Calculated properties

Formula; System; Functional; Remark; Distance from the attacked Sn to the leaving O [Å]; Distance from the attacked Sn to the molecule's attacking H [Å]; Distance from the molecule's attacking H to the transferred H [Å]; Distance from the leaving O to the transferred H [Å]
amorphous ZnSnO3; reaction Sn-O + H2 → Sn-H + H-O of one molecule with one Sn-O bond, at one 2.11 Å bond picked for a low transition state, with the attacked Sn bonded to 6 O, and the leaving O to 1 Zn and 2 Sn at angles of 116° and 133° to the bond, in the product; r²SCAN+rVV10; "a learned potential made the glass; other bonds change too; reducing the cations instead may be far more favourable; the molecule falls apart with no barrier"; 3.13; 1.83; 3.22; 0.99